Computed values

DFT (r2SCAN) run on AuCu3-type PuAl₃, +3% (001) biaxial strain finished: net moment = 0.00 μB per atom
HSE12s run on Ge₂Bi₂S₅, free-standing 2D crystal finished: ionization potential = 6.20 eV
SevenNet-0 (machine-learned potential) run on tetragonal CuAgHgSnTe₄ (I-4, No. 82), +0.75% (001) biaxial strain finished: energy relative to the unstrained cell = 0.528 meV/atom, mean in-plane stress, positive in tension = 0.343 GPa
DFT-PBEsol run on hexagonal MnAl₆Pb₂ (P-62m, No. 189) finished: elastic constant C13 = 42.32 GPa, elastic constant C33 = 98.25 GPa, elastic constant C44 = 30.19 GPa, largest spin moment on one atom = 0.651 μB, Poisson's ratio (Hill average) = 0.340, longitudinal speed of sound in a polycrystal = 3.957 km/s
PET-OMAD-S (machine-learned potential) run on orthorhombic Ta₂SiGe (Pmmm, No. 47) (remark: without LO-TO splitting) finished: top optical phonon = 356 cm⁻¹
DFT (r2SCAN) run on NaBiTi2O6 (R3), +1.2% biaxial strain in the (0001) plane finished: volume = 11.9 Å³ per atom
WC run on tetragonal BaLaAlO₄ (I4mm, No. 107) finished: energy of formation = -3.14 eV per atom
DFT-PBEsol run on rhombohedral LaMnP₂ (R-3m, No. 166), keeping the LaTiP₂ lattice finished: computed band gap = 0.00 eV